{"compound": "PdAu", "space_group": "R-3m", "system": "+3% equibiaxial strain in (11-20), other strain components zero", "method": "r²SCAN", "calculated energy band gap [eV]": 0.00}
{"compound": "P2S3", "space_group": "Pnma", "method": "rev-vdW-DF2", "hole effective mass (harmonic mean over directions) [mₑ]": 0.634}